DFT results

compound  symmetry  case  theory  remark  maximum zone-center phonon frequency (no LO-TO splitting) [cm⁻¹]
Ga₃Al₂P₄As  #160  -  PET-MAD-S 1.6 (machine-learned potential)  without LO-TO splitting  458
Mg₂RhAl  #194  -  PET-OMat-S (machine-learned potential)  without LO-TO splitting  337
MgZrIrAl  #216  -  MACE-MPA-0 (machine-learned potential)  without LO-TO splitting  354
MgZn₃Te₄  #156  -  GGA-PBEsol  without LO-TO splitting  282
Ca₃Mg₃In₂Ga  #189  -  PET-OMAD-S (machine-learned potential)  without LO-TO splitting  204
PtAl₄Pb  #123  -  BEEF-vdW  without LO-TO splitting  309
TiTaCo₄Ni₂  #25  -  PET-OMat-S (machine-learned potential)  without LO-TO splitting  269
Hf3TaNi4  P4/mmm  -  MACE-MPA-0 (machine-learned potential)  without LO-TO splitting  143
ZnAt₂  #122  -  GGA-PBEsol  without LO-TO splitting  167
CrFe5In2  I4/mmm  -  GGA-PBEsol  without LO-TO splitting  273
Lu₂SnTe  #122  -  GGA-PBEsol  without LO-TO splitting  166
urea phase IV (CH₄N₂O)  -  at 0.5 gigapascals  rVV10  without LO-TO splitting  3479